Computed values

r2SCAN+rVV10 predicts that a-Si0.39Hf0.37Al0.24Ox (remark: a learned potential made the glass; this method failed its lab check; its conductivities tend to be low) has a κ_AF(100 K) of 0.335 W m-1 K-1, a κ_AF(150 K) of 0.464 W m-1 K-1, a κ_AF(200 K) of 0.558 W m-1 K-1, a κ_AF(250 K) of 0.629 W m-1 K-1, a κ_AF(400 K) of 0.754 W m-1 K-1 and a κ_AF(500 K) of 0.797 W m-1 K-1.
r2SCAN+rVV10 predicts that amorphous Si48Y36Al16 oxide (remark: a learned potential made the glass; this method failed its lab check; its conductivities tend to be low) has a κ_AF(600 K) of 0.944 W m-1 K-1.
r2SCAN+rVV10 predicts that a-Si-Ca-O-N (cation ratio Si:Ca = 91:9, N/(N+O) = 0.29) (remark: a learned potential made the glass; this method failed its lab check; its conductivities tend to be low) has a κ_AF(100 K) of 0.445 W m-1 K-1, a κ_AF(150 K) of 0.655 W m-1 K-1, a κ_AF(200 K) of 0.807 W m-1 K-1, a κ_AF(250 K) of 0.918 W m-1 K-1, a κ_AF(400 K) of 1.12 W m-1 K-1 and a κ_AF(500 K) of 1.19 W m-1 K-1.
r2SCAN+rVV10 predicts that a-Ge–Te–Se–S (21 at.% Ge, 12 at.% Te, 47 at.% Se and 20 at.% S) (remark: a learned potential made the glass; this method failed its lab check; its conductivities tend to be low) has a κ_AF(100 K) of 0.117 W m-1 K-1, a κ_AF(150 K) of 0.124 W m-1 K-1, a κ_AF(200 K) of 0.127 W m-1 K-1, a κ_AF(250 K) of 0.128 W m-1 K-1, a κ_AF(400 K) of 0.130 W m-1 K-1 and a κ_AF(500 K) of 0.131 W m-1 K-1.
r2SCAN+rVV10 gives a-Si0.52Al0.35B0.13Ox (remark: a learned potential made the glass; this method failed its lab check; its conductivities tend to be low) a κ_AF(600 K) of 1.07 W m-1 K-1.
r2SCAN+rVV10 predicts that a-Ga0.3Ge0.3W0.2Zn0.2Ox (remark: a learned potential made the glass; this method failed its lab check; its conductivities tend to be low) has a κ_AF(100 K) of 0.343 W m-1 K-1, a κ_AF(150 K) of 0.439 W m-1 K-1, a κ_AF(200 K) of 0.499 W m-1 K-1, a κ_AF(250 K) of 0.541 W m-1 K-1, a κ_AF(400 K) of 0.612 W m-1 K-1 and a κ_AF(500 K) of 0.636 W m-1 K-1.
r2SCAN+rVV10 predicts that a-Ge–Te (17 at.% Ge and 83 at.% Te) (remark: a learned potential made the glass; this method failed its lab check; its conductivities tend to be low) has a κ_AF(100 K) of 0.121 W m-1 K-1, a κ_AF(150 K) of 0.125 W m-1 K-1, a κ_AF(200 K) of 0.126 W m-1 K-1, a κ_AF(250 K) of 0.127 W m-1 K-1, a κ_AF(400 K) of 0.128 W m-1 K-1 and a κ_AF(500 K) of 0.128 W m-1 K-1.
r2SCAN+rVV10 predicts that a-InSiOx (In:Si = 88:12) (remark: a learned potential made the glass; this method failed its lab check; its conductivities tend to be low) has a κ_AF(600 K) of 0.792 W m-1 K-1.
r2SCAN+rVV10 predicts that a-Ge–Sb–Se (17 at.% Ge, 35 at.% Sb and 48 at.% Se) (remark: a learned potential made the glass; this method failed its lab check; its conductivities tend to be low) has a κ_AF(600 K) of 0.152 W m-1 K-1.
r2SCAN+rVV10 gives a-Ge–Sb–Te (8 at.% Ge, 8 at.% Sb and 84 at.% Te) (remark: a learned potential made the glass; this method failed its lab check; its conductivities tend to be low) a κ_AF(600 K) of 0.136 W m-1 K-1.
r2SCAN+rVV10 predicts that a-Ge–Sb–Te–S (23 at.% Ge, 20 at.% Sb, 19 at.% Te and 38 at.% S) (remark: a learned potential made the glass; this method failed its lab check; its conductivities tend to be low) has a κ_AF(100 K) of 0.144 W m-1 K-1, a κ_AF(150 K) of 0.155 W m-1 K-1, a κ_AF(200 K) of 0.160 W m-1 K-1, a κ_AF(250 K) of 0.162 W m-1 K-1, a κ_AF(400 K) of 0.165 W m-1 K-1 and a κ_AF(500 K) of 0.166 W m-1 K-1.
r2SCAN+rVV10 predicts that a-TaPbOx (Ta:Pb = 80:20) (remark: a learned potential made the glass; this method failed its lab check; its conductivities tend to be low) has a κ_AF(600 K) of 0.681 W m-1 K-1.